First-principles data

r2SCAN gives PuRbCs2F6 (Fm-3m) a sizes of spin moments (with spin-orbit coupling, Pu) of 4.19 μB and a net spin moment (with spin-orbit coupling) of 4.86 μB per formula unit. r2SCAN+rVV10 gives C8H7IO2Ru (P-1) a nearest neighbours (H–C) of 1.08 Å, a nearest neighbours (C–O) of 1.15 Å, a nearest neighbours (C–C) of 1.42 Å, a nearest neighbours (Ru–C) of 1.86 Å and a nearest neighbours (Ru–I) of 2.73 Å. r2SCAN gives Al3Au4MgLa2 (P-4m2) a shear modulus of 30.7 GPa, a Young's modulus of 83.0 GPa, a Poisson ratio of 0.35, a density of 9.11 g/cm³, a hydrostatic bulk modulus of 92.5 GPa and a universal anisotropy index of 0.39. r2SCAN predicts that Au5Co (P4/mmm) has a magnetic moment of 0.0 μB/atom. r2SCAN gives rhodium trifluoride (RhF3) (Pnma) an elastic constant (C11) of 119 GPa, an elastic constant (C12) of 10.8 GPa, an elastic constant (C13) of 73.6 GPa, an elastic constant (C22) of 204 GPa, an elastic constant (C23) of 7.4 GPa and an elastic constant (C33) of 95.9 GPa. r2SCAN predicts that Al2CaSb2O7 (R32) has a field gradient Vzz (Ca) of -1.60 ×10²¹ V/m², a field gradient's asymmetry (Ca) of 0.00, a quadrupole coupling size (Ca) of 1.58 MHz, a highest NQR line (Ca) of 0.338 MHz, a field gradient Vzz (Al) of -0.25 ×10²¹ V/m² and a field gradient's asymmetry (Al) of 0.00. r2SCAN+rVV10 gives C5H7BrO2 (P212121) a shear modulus of 6.4 GPa, a Young's modulus of 16.4 GPa, a Poisson ratio of 0.28, a density of 2.04 g/cm³, a hydrostatic bulk modulus of 12.1 GPa and a universal anisotropy index of 0.59. r2SCAN+SOC gives Ba2SrB2O6 (C2/m) a valence spin splitting of 0.00 meV, a valence spin splitting coefficient α of 0.00 eV Å, a conduction spin splitting of 0.00 meV and a conduction spin splitting coefficient α of 0.00 eV Å. r2SCAN predicts that Ga3AuCu4Y2 (P-4m2) has a resistivity times mean free path along worst axis of 24.6 ×10⁻¹⁶ Ω m². r2SCAN+U gives Li2V3SbO8 (R-3m) a distance to the next valence band of its spin of 0.00 eV. r2SCAN predicts that CaZnOSe (P63mc) has a field gradient Vzz (Se) of -3.32 ×10²¹ V/m² and a field gradient's asymmetry (Se) of 0.00. r2SCAN predicts that RhPTe (P2_13) has a mean Bader charge (Rh) of -0.07 e, a mean Bader charge (P) of -0.18 e and a mean Bader charge (Te) of 0.25 e.